Calculated properties

AlAs (F-43m), in tension along [100], other stresses relaxed by PBEsol (remark: not checked against measurements) => ε_eng at peak tensile stress 30 %
LiTaO3 (R3c), LiNbO3-type structure, in tension along [2-1-10], other stresses relaxed by r2SCAN (remark: not checked against measurements) => ε_eng at peak tensile stress 8.1 %
Mo (Im-3m), in tension along [211], other stresses relaxed by RPBE (remark: not checked against measurements) => ε_eng at peak tensile stress 19.2 %
cerium(IV) oxide (CeO₂) (Fm3̄m, #225), fluorite structure, uniaxial tension along [111], all other stress components relaxed by r2SCAN (remark: not checked against measurements) => ε_eng at peak tensile stress 15 %
InP (F-43m), in tension along [211], other stresses relaxed by RPBE (remark: not checked against measurements) => ε_eng at peak tensile stress 17.5 %
Al2O3 (R-3c), corundum-type structure, in tension along [2-1-10], other stresses relaxed by RPBE (remark: not checked against measurements; in r2SCAN an instability sets in before the peak) => ε_eng at peak tensile stress 15 %
ruthenium metal (Ru) (Fm3̄m, #225), under uniaxial tension along [100], all other stress components relaxed by RPBE (remark: not checked against measurements; in r2SCAN an instability sets in before the peak) => ε_eng at peak tensile stress 22.5 %
cobalt disilicide (CoSi₂) (Fm3̄m, #225), fluorite structure, uniaxial tension along [110], all other stress components relaxed by PBEsol (remark: not checked against measurements; in r2SCAN an instability sets in before the peak) => ε_eng at peak tensile stress 14.4 %
tantalum mononitride (TaN) (Fm3̄m, #225), under uniaxial tension along [110], all other stress components relaxed by RPBE (remark: not checked against measurements; in r2SCAN the structure is unstable, or nearly so, even before it's strained; earlier instabilities weren't tested) => ε_eng at peak tensile stress 6.9 %
moly disilicide (MoSi₂) (I4/mmm, #139), C11b structure, uniaxial tension along [111], all other stress components relaxed by PBEsol (remark: not checked against measurements; in r2SCAN an instability sets in before the peak) => ε_eng at peak tensile stress 17.5 %
boron nitride (BN) (P6₃/mmc, #194), layered hexagonal structure, in tension along [0001], other stresses relaxed by rev-vdW-DF2 (remark: not checked against measurements) => ε_eng at peak tensile stress 17.5 %
C (P63/mmc), graphitic structure, in tension along [0001], other stresses relaxed by r2SCAN+rVV10 (remark: not checked against measurements) => ε_eng at peak tensile stress 15 %
elemental iron (Fe) (Im3̄m, #229), under uniaxial tension along [111], all other stress components relaxed by PBEsol (remark: not checked against measurements; functionals differ widely for this metal; in PBEsol an instability sets in before the peak) => ε_eng at peak tensile stress 30 %
Cu (Fm-3m), in tension along [221], other stresses relaxed by RPBE (remark: not checked against measurements) => ε_eng at peak tensile stress 6.9 %
ruthenium monosilicide (RuSi) (Pm3̄m, #221), under uniaxial tension along [110], all other stress components relaxed by r2SCAN (remark: not checked against measurements; in r2SCAN an instability sets in before the peak) => ε_eng at peak tensile stress 22.5 %
aluminium nitride (AlN) (P6₃mc, #186), B4 structure, tensile axis ∥ [101̄0], uniaxial stress state by PBEsol (remark: not checked against measurements; the crystal gives way abruptly) => ε_eng at peak tensile stress 14.4 %
gallium(III) arsenide (GaAs) (F4̄3m, #216), under uniaxial tension along [210], all other stress components relaxed by RPBE (remark: not checked against measurements) => ε_eng at peak tensile stress 25 %
tungsten(IV) selenide (WSe₂) (P6₃/mmc, #194), 2H structure, tensile strain applied along [0001], other strain components free to relax by r2SCAN+rVV10 (remark: not checked against measurements) => ε_eng at peak tensile stress 8.8 %
silicon dioxide (SiO₂) (P3₁21, #152), α-quartz structure, uniaxial tension along [21̄1̄0], all other stress components relaxed by r2SCAN (remark: not checked against measurements; in r2SCAN an instability sets in before the peak; the crystal gives way abruptly) => ε_eng at peak tensile stress 36.2 %
gallium(III) phosphide (GaP) (F4̄3m, #216), under uniaxial tension along [100], all other stress components relaxed by RPBE (remark: not checked against measurements) => ε_eng at peak tensile stress 32.5 %
HfO2 (P21/c), baddeleyite structure, axes a < b < c, β = 100°, in tension along [101], other stresses relaxed by PBEsol (remark: not checked against measurements) => ε_eng at peak tensile stress 6.2 %
tantalum trialuminide (TaAl₃) (I4/mmm, #139), D022 structure, in tension along [110], other stresses relaxed by RPBE (remark: not checked against measurements) => ε_eng at peak tensile stress 17.5 %
boron monoarsenide (BAs) (F4̄3m, #216), under uniaxial tension along [111], all other stress components relaxed by r2SCAN (remark: not checked against measurements) => ε_eng at peak tensile stress 15 %
ZrN (Fm-3m), in tension along [100], other stresses relaxed by PBEsol (remark: not checked against measurements; in r2SCAN an instability sets in before the peak) => ε_eng at peak tensile stress 12.5 %
LN (LiNbO₃) (R3c, #161), LiNbO₃ prototype, [21̄1̄3] tensile loading, all other stresses zero by RPBE (remark: not checked against measurements) => ε_eng at peak tensile stress 5.5 %
Si (Fd-3m), in tension along [211], other stresses relaxed by PBEsol (remark: not checked against measurements) => ε_eng at peak tensile stress 22.5 %
MgO (Fm-3m), in tension along [110], other stresses relaxed by PBEsol (remark: not checked against measurements; in r2SCAN an instability sets in before the peak) => ε_eng at peak tensile stress 27.5 %
molybdenum(IV) sulfide (MoS₂) (P6₃/mmc, #194), 2H structure, tensile strain applied along [21̄1̄0], other strain components free to relax by r2SCAN+rVV10 (remark: not checked against measurements; the structure may change to another form before the highest stress) => ε_eng at peak tensile stress 20 %
Ge (Fd-3m), in tension along [210], other stresses relaxed by r2SCAN (remark: not checked against measurements) => ε_eng at peak tensile stress 20 %
nickel monosilicide (NiSi) (Pnma, #62), isostructural with MnP, axes chosen so that b < a < c, pulled parallel to [001], only the axial stress nonzero by RPBE (remark: not checked against measurements; the functionals may not fail in the same way; not well converged with the k-mesh, so an early peak may not be real) => ε_eng at peak tensile stress 14.4 %
Al (Fm-3m), in tension along [100], other stresses relaxed by r2SCAN (remark: not checked against measurements; in r2SCAN an instability sets in before the peak) => ε_eng at peak tensile stress 30 %
WSi2 (I4/mmm), C11b structure, in tension along [100], other stresses relaxed by RPBE (remark: not checked against measurements; in r2SCAN an instability sets in before the peak) => ε_eng at peak tensile stress 13.8 %